the bismuth molybdenum oxide Bi6MoO12 in R-3, no. 148 was studied in r2SCAN + SOC, where its SOC-induced valence-band spin splitting equals 0.00 meV, its VB spin-splitting coefficient α equals 0.00 eV Å, its spin splitting of the conduction band equals 0.00 meV and its spin-splitting parameter α of the conduction band equals 0.00 eV Å. the sodium lithium magnesium chloride NaLiMgCl4 in Imma, no. 74 was studied in r2SCAN + SOC, where its SOC-induced valence-band spin splitting equals 0.00 meV, its VB spin-splitting coefficient α equals 0.00 eV Å, its spin splitting of the conduction band equals 0.00 meV and its spin-splitting parameter α of the conduction band equals 0.00 eV Å. Within r2SCAN + SOC, LiGeBO4 in I-4, no. 82 is found to have a SOC-induced valence-band spin splitting of 3 meV and a spin splitting of the conduction band of 0.00 meV. C16H15N2O3P in P-1, no. 2 was studied in r2SCAN + SOC, where its SOC-induced valence-band spin splitting equals 0.00 meV, its VB spin-splitting coefficient α equals 0.00 eV Å, its spin splitting of the conduction band equals 0.00 meV and its spin-splitting parameter α of the conduction band equals 0.00 eV Å. Within r2SCAN + SOC, Rb2LiSb in Cmcm is found to have a SOC-induced valence-band spin splitting of 0.00 meV, a VB spin-splitting coefficient α of 0.00 eV Å, a spin splitting of the conduction band of 0.00 meV and a spin-splitting parameter α of the conduction band of 0.00 eV Å. the potassium bromide KBr7 in Cmcm, no. 63 was studied in r2SCAN + SOC, where its SOC-induced valence-band spin splitting equals 0.00 meV, its VB spin-splitting coefficient α equals 0.00 eV Å, its spin splitting of the conduction band equals 0.00 meV and its spin-splitting parameter α of the conduction band equals 0.00 eV Å. Na4PbO4 in P-1 was studied in r2SCAN + SOC, where its SOC-induced valence-band spin splitting equals 0.00 meV, its VB spin-splitting coefficient α equals 0.00 eV Å, its spin splitting of the conduction band equals 0.00 meV and its spin-splitting parameter α of the conduction band equals 0.00 eV Å. Within r2SCAN + SOC, Rb2NbO2F3 in Pnma, no. 62 is found to have a SOC-induced valence-band spin splitting of 0.00 meV, a VB spin-splitting coefficient α of 0.00 eV Å, a spin splitting of the conduction band of 0.00 meV and a spin-splitting parameter α of the conduction band of 0.00 eV Å. the rubidium mercury tin telluride Rb2Hg2SnTe4 in C2/m, no. 12 was studied in r2SCAN + SOC, where its SOC-induced valence-band spin splitting equals 0.00 meV, its VB spin-splitting coefficient α equals 0.00 eV Å, its spin splitting of the conduction band equals 0.00 meV and its spin-splitting parameter α of the conduction band equals 0.00 eV Å. Ba3Si6O12N2 in P-3, no. 147 was studied in r2SCAN + SOC, where its SOC-induced valence-band spin splitting equals 0.00 meV, its VB spin-splitting coefficient α equals 0.00 eV Å, its spin splitting of the conduction band equals 0.00 meV and its spin-splitting parameter α of the conduction band equals 0.00 eV Å. InSiTe3 in C2/m, no. 12 was studied in r2SCAN + SOC, where its SOC-induced valence-band spin splitting equals 0.00 meV, its VB spin-splitting coefficient α equals 0.00 eV Å, its spin splitting of the conduction band equals 0.00 meV and its spin-splitting parameter α of the conduction band equals 0.00 eV Å. Ca4P2O in I4/mmm was studied in r2SCAN + SOC, where its SOC-induced valence-band spin splitting equals 0.00 meV, its VB spin-splitting coefficient α equals 0.00 eV Å, its spin splitting of the conduction band equals 0.00 meV and its spin-splitting parameter α of the conduction band equals 0.00 eV Å.